r²SCAN gives In2WO3 (R-3) a density of 7.90 g/cm³, an energy above competing phases of 92 meV/atom, a cohesive energy of 5.03 eV/atom and a states at Fermi level of 0.14 per eV per atom. r²SCAN predicts that MgTi(BO3)2 (R-3) has a density of 3.46 g/cm³, an energy above competing phases of 15 meV/atom and a cohesive energy of 6.50 eV/atom. r²SCAN gives BaLa2SnTe2 (Cmcm) a density of 5.98 g/cm³, an energy above competing phases of 70 meV/atom, a cohesive energy of 4.54 eV/atom and a states at Fermi level of 0.34 per eV per atom. r2SCAN+rVV10 predicts that RhSiSe3Cl (C2/m) has a density of 4.64 g/cm³, an energy above competing phases of 18 meV/atom and a cohesive energy of 4.06 eV/atom. LDA gives Ti2W5Fe6 (R-3m) a density of 13.58 g/cm³, an energy above competing phases of 42 meV/atom and a states at Fermi level of 1.05 per eV per atom. r²SCAN gives Fe2P3O10Cl (Pc) a density of 2.74 g/cm³, an energy above competing phases of 11 meV/atom and a cohesive energy of 5.14 eV/atom. optB86b-vdW predicts that AuSe2 (Pbca) (no spin) has a density of 8.29 g/cm³ and a states at Fermi level of 0.56 per eV per atom. r²SCAN gives Ti3NbAs2 (Pmc2_1) a density of 6.66 g/cm³, a cohesive energy of 5.26 eV/atom and a states at Fermi level of 0.427 per eV per atom. r²SCAN gives W3Ru3Cd (Pbcm) a density of 14.74 g/cm³, an energy above competing phases of 71 meV/atom, a cohesive energy of 6.22 eV/atom and a states at Fermi level of 0.44 per eV per atom. r²SCAN predicts that AuScO (Pbam) has a density of 9.50 g/cm³, an energy above competing phases of 88 meV/atom, a cohesive energy of 5.79 eV/atom and a states at Fermi level of 0.14 per eV per atom. r²SCAN gives YTiNb (P2_1/m) a density of 5.59 g/cm³, an energy above competing phases of 66 meV/atom, a cohesive energy of 5.01 eV/atom and a states at Fermi level of 1.08 per eV per atom. r2SCAN+U gives TiTaO4 (P-42_1m) a density of 7.10 g/cm³ and an energy above competing phases of -51 meV/atom.